Ag7Au3Sn (#156); r²SCAN; plasma frequency: 5.28 eV; rms Fermi velocity: 8.64 ×10⁵ m/s; resistivity times mean free path: 16.3 ×10⁻¹⁶ Ω m²; lowest plasma frequency: 4.92 eV; highest plasma frequency: 5.94 eV; resistivity times mean free path along best axis: 13.1 ×10⁻¹⁶ Ω m²